First-principles data

Within r²SCAN + Boltzmann transport with a constant mean free path, YAu2 in I4/mmm, No. 139 (DFT-r2SCAN optimised crystal structure) (remark: this method missed its lab check; the mean Hall coefficient's sign depends on the scattering that is assumed; the bands' parts of the mean Hall coefficient nearly cancel, so unequal scattering could change even its sign) is found to have an ordinary low-field Hall coefficient RH for B ∥ a at 295 K (negative for electrons) of -1.47 ×10⁻¹⁰ m³/C, an ordinary Hall resistivity per unit field ρH/B at 295 K for weak B along c (negative for electron-like conduction) of 2.89 ×10⁻¹⁰ m³/C and an ordinary Hall effect (OHE) coefficient averaged over orientations at 295 K (weak field, negative for electrons) of -0.016 ×10⁻¹⁰ m³/C.